Calculated properties

BaPd2Zn3 (P6/mmm), neutral Ba vacancy by r²SCAN+rVV10 => net moment change per monovacancy (ΔM_vac) 0.00 μ_B
double perovskite Ca2MnWO6, neutral W vacancy by r²SCAN+U => net moment change per monovacancy (ΔM_vac) 0.00 μ_B